DFT results

Within PET-MAD-S 1.6 (machine-learned potential), Ga5P4Sb in R3m is found to have a modulus of rigidity (Hill average) of 43.35 GPa, an E_VRH of 108.0 GPa, a C11 of 132.8 GPa, a C12 of 41.51 GPa, a C13 of 34.27 GPa and a C33 of 151.8 GPa.
rhombohedral BaTiO3 in R3m was studied in PET-OMAD-S (machine-learned potential), where its modulus of rigidity (Hill average) equals 53.71 GPa, its E_VRH equals 139.3 GPa, its C11 equals 252.7 GPa, its C12 equals 72.85 GPa, its C13 equals 36.87 GPa and its C33 equals 235.6 GPa. Measurements on BaTiO3 (P4mm) find a shear modulus of 37 GPa (298 K) and a Young's modulus of 110 GPa.
Sn₂Ca₃GeTe₆ in P1 was studied in DFT-PBEsol, where its modulus of rigidity (Hill average) equals 21.20 GPa, its E_VRH equals 53.57 GPa, its largest normal-mode wavenumber at the simulation cell's Brillouin-zone center equals 180.2 cm^-1, its CaGeTe₂–CaSnTe₂ mixing energy (Pm endmembers as reference) equals 0.865 meV atom⁻¹, its Poisson's ratio (Voigt–Reuss–Hill average) equals 0.263 and its longitudinal wave speed cL in a polycrystal equals 3.494 km s⁻¹.
Within PET-OMat-S (machine-learned potential), Sr₂Ag₂LiNaS₄ in Cm is found to have a modulus of rigidity (Hill average) of 25.79 GPa, an E_VRH of 65.49 GPa, a largest normal-mode wavenumber at the simulation cell's Brillouin-zone center of 292.2 cm^-1, a NaLi₃Sr₂S₄–NaAg₃Sr₂S₄ mixing energy (Cm endmembers as reference) of -11.08 meV atom⁻¹, a Poisson's ratio (Voigt–Reuss–Hill average) of 0.269 and a longitudinal wave speed cL in a polycrystal of 4.507 km s⁻¹.
Pt₂PdFe in P4/mmm was studied in PET-OMat-S (machine-learned potential), where its modulus of rigidity (Hill average) equals 74.67 GPa, its E_VRH equals 197.2 GPa, its C11 equals 243.5 GPa, its C12 equals 156.8 GPa, its C13 equals 149.7 GPa and its C33 equals 251.6 GPa.
Within DFT-PBEsol, barium dioxide (BaO₂) in C2/m (remark: doubtful: it relaxed to a cell whose proportions differ from the given one's by over 8%) is found to have a modulus of rigidity (Hill average) of 39.18 GPa, an E_VRH of 100.9 GPa, a largest normal-mode wavenumber at the simulation cell's Brillouin-zone center of 915.6 cm^-1, a Poisson's ratio (Voigt–Reuss–Hill average) of 0.288, a longitudinal wave speed cL in a polycrystal of 4.782 km s⁻¹ and a transverse sound velocity vt of the polycrystalline aggregate of 2.609 km s⁻¹.
BaSnTe2 in R-3m was studied in PET-OMat-S (machine-learned potential), where its modulus of rigidity (Hill average) equals 17.78 GPa, its E_VRH equals 45.18 GPa, its C11 equals 53.44 GPa, its C12 equals 16.58 GPa, its C13 equals 26.29 GPa and its C33 equals 50.61 GPa.
Ga₄PAs₂Sb in R3m was studied in GFN1-xTB (tight binding), where its modulus of rigidity (Hill average) equals 23.58 GPa, its E_VRH equals 62.41 GPa, its C11 equals 91.04 GPa, its C12 equals 49.45 GPa, its C13 equals 33.89 GPa and its C33 equals 114.4 GPa.
Within MACE-MPA-0+D3(BJ) (machine-learned potential), Cd₂BaK₂O₄ in C2/m is found to have a modulus of rigidity (Hill average) of 22.41 GPa, an E_VRH of 57.38 GPa, a Poisson's ratio (Voigt–Reuss–Hill average) of 0.280, a longitudinal wave speed cL in a polycrystal of 4.006 km s⁻¹, a transverse sound velocity vt of the polycrystalline aggregate of 2.213 km s⁻¹ and a θD from the mean sound velocity of 269.0 K.
Ti₆C₃N₂ in C2/m was studied in PET-OMAD-S (machine-learned potential), where its modulus of rigidity (Hill average) equals 149.0 GPa, its E_VRH equals 361.6 GPa, its Poisson's ratio (Voigt–Reuss–Hill average) equals 0.213, its longitudinal wave speed cL in a polycrystal equals 9.010 km s⁻¹, its transverse sound velocity vt of the polycrystalline aggregate equals 5.440 km s⁻¹ and its θD from the mean sound velocity equals 816.9 K.
TiWSiGe₃ in Cm was studied in PET-OMAD-S (machine-learned potential), where its modulus of rigidity (Hill average) equals 104.9 GPa, its E_VRH equals 254.7 GPa, its Poisson's ratio (Voigt–Reuss–Hill average) equals 0.214, its longitudinal wave speed cL in a polycrystal equals 5.684 km s⁻¹, its transverse sound velocity vt of the polycrystalline aggregate equals 3.429 km s⁻¹ and its θD from the mean sound velocity equals 459.6 K.
Within MACE-MPA-0 (machine-learned potential), Ga7P3As3Sb in R3m is found to have a modulus of rigidity (Hill average) of 35.23 GPa, an E_VRH of 90.04 GPa, a C11 of 117.5 GPa, a C12 of 42.43 GPa, a C13 of 38.87 GPa and a C33 of 133.5 GPa.
VRbOBr₄ in C2 was studied in DFT (r2SCAN), where its modulus of rigidity (Hill average) equals 5.24 GPa, its E_VRH equals 13.26 GPa, its Poisson's ratio (Voigt–Reuss–Hill average) equals 0.265, its longitudinal wave speed cL in a polycrystal equals 2.087 km s⁻¹, its transverse sound velocity vt of the polycrystalline aggregate equals 1.180 km s⁻¹ and its θD from the mean sound velocity equals 126.1 K.
Within GFN1-xTB (tight binding), Be₂SeTe in I-42d is found to have a modulus of rigidity (Hill average) of 62.34 GPa, an E_VRH of 150.3 GPa, a C11 of 143.7 GPa, a C12 of 56.82 GPa, a C13 of 55.88 GPa and a C33 of 142.0 GPa.
Ga₃NiPt₂Y₃ in P-62m was studied in PET-OMat-S (machine-learned potential), where its modulus of rigidity (Hill average) equals 31.75 GPa, its E_VRH equals 85.99 GPa, its C11 equals 137.4 GPa, its C12 equals 63.33 GPa, its C13 equals 92.89 GPa and its C33 equals 113.5 GPa.
Within DFT-PBEsol, GaAl5P6 in Pmm2 is found to have a modulus of rigidity (Hill average) of 46.95 GPa, an E_VRH of 119.3 GPa, a Poisson's ratio (Voigt–Reuss–Hill average) of 0.271, an empirically estimated Vickers hardness of 7.090 GPa and a longitudinal wave speed cL in a polycrystal of 7.509 km s⁻¹.